First-principles data

r²SCAN predicts that CsIO3 (#160) has an electronic permittivity of 3.19, an ionic permittivity of 3.21, a refractive index of 1.78, a birefringence of 0.115, a reflectance below the gap of 0.079 and an electronic polarisability of 10.4 Å³ per formula unit.
PBEsol+U predicts that AgF6Sn (#2) has an electronic permittivity of 2.80, an ionic permittivity of 3.30, a refractive index of 1.67, a birefringence of 0.227, a reflectance below the gap of 0.064 and an electronic polarisability of 10.8 Å³ per formula unit.
HSE06 predicts that vacancy-ordered double perovskite Rb2ZrCl6 (Fm-3m) has an electronic permittivity of 2.87, a refractive index of 1.69, a birefringence of 0.000, a reflectance below the gap of 0.066 and an electronic polarisability of 23.3 Å³ per formula unit.
HSE06 predicts that B4EuO7 (#31) has an electronic permittivity of 3.16, a refractive index of 1.78, a birefringence of 0.002, a reflectance below the gap of 0.078 and an electronic polarisability of 10.1 Å³ per formula unit.